## intermetallic LaMg2Rh [Cmcm]
r2SCAN meta-GGA results
formation energy per atom: -0.48 eV/atom

## intermetallic CaCuAl6 [P4/mmm]
r2SCAN meta-GGA results
formation energy per atom: -0.21 eV/atom

## Y6BiAs3S2 [C2/m]
r2SCAN meta-GGA results
formation energy per atom: -1.83 eV/atom

## cesium cadmium indium bromide CsCdInBr4 [P2_1/m]
r2SCAN+rVV10 results
formation energy per atom: -1.23 eV/atom

## Ca(VO)2(PO4)2·4H2O [P1]
r2SCAN+U results
formation energy per atom: -2.01 eV/atom

## MgAl2H8 [P-3m1]
r2SCAN+rVV10 results
formation energy per atom: -0.08 eV/atom
experimental value: formation enthalpy -23.1 kcal/mol, or -0.0911 eV/atom

## intermetallic La3FeIn [Pm-3m]
r2SCAN meta-GGA results
formation energy per atom: -0.16 eV/atom

## C5H11N [P2_1/c]
r2SCAN+rVV10 results
formation energy per atom: -0.16 eV/atom

## cesium uranium vanadium oxide CsUV3O11 [P2_1/c]
r2SCAN+rVV10 results
formation energy per atom: -2.77 eV/atom

## C10H13AgO2S2 [P-1]
r2SCAN+rVV10 results
formation energy per atom: -0.19 eV/atom

## ZrSb [P213]
r2SCAN meta-GGA results
formation energy per atom: -0.81 eV/atom

## Pt2Cu [Cmcm]
r2SCAN meta-GGA results
formation energy per atom: -0.13 eV/atom